Simulation summary

formula, space group, method, calculated E_gap [eV]
Ga3Rh2Ru, "P4/mmm, #123", hybrid DFT (HSE06), 0.00
Mg3Be3NiO8, C2/m, hybrid DFT (HSE06), 3.32